Calculated properties

Crystal	Space group	System	Functional	Remark	Result
diamond cubic silicon	-	gallium-nickel pair (Ga$_{\mathrm{Si}}$–Ni$_{\mathrm{i}}$), spin state with total moment 1 μB for defect charge 0 and 0 μB for defect charge -1	HSE06	such barriers missed their lab check, and real ones can be far lower	classical electron trapping barrier from configuration-coordinate potential energy curves, defect charge 0 before capture 0.36 eV; Marcus electron-capture barrier, q = 0 0.26 eV; Marcus barrier for hole capture in charge state -1 0.74 eV
monoclinic hafnium oxide	-	niobium-yttrium pair (NbHf–YHf), lowest-energy structure taken separately for each charge	r2SCAN	not checked against measurements	P$_{min}$ (q = 0), lowest principal value of the elastic dipole tensor P$_{ij}$ (P > 0 for expansion) 2.7 eV; middle principal value of the elastic dipole tensor P$_{ij}$ at q = 0 (positive = expands the crystal) 4.2 eV; maximum eigenvalue of the elastic dipole tensor P$_{ij}$ for q = 0 (positive = expansive) 7.7 eV
diffusion of the pair of substitutional Cl and a vacancy on Al sites along the Σ5 (310)[001] symmetric tilt grain boundary in L12 Al3Sc	-	-	PBEsol	not checked against measurements; may depend on the cell's width	migration energy along [1$\bar{3}$0] 2.33 eV; lowest-direction migration energy relative to bulk -0.13 eV; migration barrier in the easiest direction minus the bulk's, plus the segregation energy -2.44 eV
boron nitride	-	primary N recoil, hexagonal BN structure, bonded to 3 B, 192-atom cell at 0 K, at r2SCAN+rVV10's lattice, kicked about 3° off [11-20], 33° from pointing at a bonded neighbour, on a line that passes 0.1 Å from the N atom 2.5 Å ahead, one trajectory after a recoil of 32.6 eV	PBEsol on r2SCAN geometries	not checked against measurements	total formation energy of the relaxed residual defects 9.45 eV
the reaction CH3N(C)CH2CN(CH)CH3* → CH3N(C)CH2CNCH3* + CH* on Co(0001)	-	-	optB88-vdW//rev-vdW-DF2	the same calculation in rev-vdW-DF2 missed its lab check	reaction barrier measured from the adsorbed reactant 0.52 eV
amorphous InGaO_x (In/Ga = 3/1)	-	O atom (neighbours Ga at 1.86 Å (which has 5 O), Ga at 1.92 Å (5 O), In at 2.24 Å (5 O)), melt-quench model no. 6, without defects	r2SCAN ΔSCF	not checked against measurements; a learned potential made the glass	O 1s core-level binding energy shift relative to the O average in the defect-free film 0.05 eV
clean monoclinic ZrO$_{2}$($\bar{1}$11) surface	-	surface Zr atom (bonded to 6 O, and to I of the adsorbate; 1.4 Å below the adsorbate-free surface's top heavy atom; one of 4 alike) beside intact adsorbed HfI4, surface concentration Γ = 0.75 nm⁻²	r2SCAN ΔSCF on r2SCAN+rVV10 geometries	its lab check passed, but had no case like this; less sure for a transition metal in a compound	ΔBE(Zr 3d5/2) vs. the substrate peak -0.21 eV; initial-state Zr 3d5/2 chemical shift referenced to the substrate signal -0.10 eV; final-state contribution to the Zr 3d5/2 core-level shift relative to the substrate peak -0.11 eV
amorphous InGaO_x (In/Ga = 1/2)	-	108 O atoms, melt-quench model no. 6, without defects	HSE06 on r2SCAN geometries	such values missed their lab check; a learned potential made the glass	site-averaged absolute value of C_Q for ¹⁷O (all O sites) 4.84 MHz; mean absolute ¹⁷O C_Q of the 84 OM3 sites (M = metal) 5.32 MHz; mean absolute ¹⁷O C_Q of the 22 OM4 sites (M = metal) 2.86 MHz
Zr at the Σ5 symmetric tilt grain boundary on the (310) plane with [001] tilt axis in fcc Al	-	segregation site: most compressed Al, boundary area per solute atom = 1.01 nm²	r2SCAN	this method missed its lab check; may depend on the cell's size	ΔE$_{seg}$ (bulk Al substitutional reference, negative = exothermic segregation) 0.03 eV
ZnEt2 adsorbed on bare β-Si3N4(10-10)	-	coverage 0.76 × 10¹⁴ cm⁻², molecular state	HSE06-D3//r2SCAN+rVV10	not checked against measurements; at best metastable, as a reacted form is lower in r2SCAN+rVV10	adsorption energy, defined as E(adsorbate/surface) − E(surface) − E(free adsorbate) -1.70 eV
gaseous MoCl5(OMe2)	-	name: pentachloro(dimethyl ether)molybdenum	binary-encounter-Bethe (BEB) theory on Hartree-Fock orbitals with an ωB97M-V threshold	not checked against measurements; its ionization threshold is unsure	electron-impact TICS at 10 eV 0.0680 Å²; electron-impact TICS at 12 eV 0.290 Å²; electron-impact TICS at 15 eV 2.53 Å²
zirconium	P6$_{3}$/mmc	interstitial carbon (C$_{\mathrm{i}}$) diffusion, along the fastest axis, parallel to the (001) plane, CH$_{4}$ and H$_{2}$ partial pressures of 1 bar each, dilute-solution approximation, compound formation neglected	PBEsol + harmonic transition-state theory on rescaled r2SCAN geometries and vibrations	the same calculation in r2SCAN missed its lab check on diffusivities; beyond the dilute limit, so only a formal value	log₁₀ of the permeability Φ (atoms m⁻¹ s⁻¹) at 100 °C 11.9; log₁₀ of the permeability Φ (atoms m⁻¹ s⁻¹) at 400 °C 19.1; log₁₀ of the permeability Φ (atoms m⁻¹ s⁻¹) at 800 °C 22.7
α-Al2O3	R-3c	Mg on Al's site next to Si on Al's site, charge -1, spin 1/2, about C1 symmetry, nucleus: Si with 3 O at 1.69 to 1.74 Å, part of the defect and with the most spin	HSE06	this charge is never the stable one; the isotropic part lacks core polarization	²⁹Si isotropic hyperfine coupling constant -2494 MHz; ²⁹Si dipolar hyperfine coupling T (A∥ = a$_{iso}$ + 2T) -48.4 MHz
hafnium carbide	Fm$\bar{3}$m	solute In atoms, element-rich limits at μ$_{i}$ = μ$_{i}$(pure element) or where a vacancy formation energy reaches zero, other compounds neglected	PBEsol on r2SCAN geometries	not checked against measurements	equilibrium interstitial diffusion activation energy Q in the Hf-rich limit, measured from its lowest-energy site 7.86 eV; equilibrium interstitial diffusion activation energy Q in the C-rich limit, measured from its lowest-energy site 8.64 eV
Ni/Mo(100) (single adatom)	-	-	PBEsol	the same calculation in r2SCAN+rVV10 missed its lab check on barriers	adatom migration barrier for hopping in the most favourable direction 1.083 eV
indium gallium zinc oxide	R3m	cerium at the zinc position (CeZn), ordered model, q = +2	HSE06	its small supercell probably lowers the symmetry	on-site spring constant k$_{min}$ of cerium in the most compliant direction 20.2 eV/Å²; intermediate principal value of the onsite force-constant tensor Φ$_{ii}$ of the cerium atom 20.4 eV/Å²; on-site force constant of Ce along the stiffest direction 25.3 eV/Å²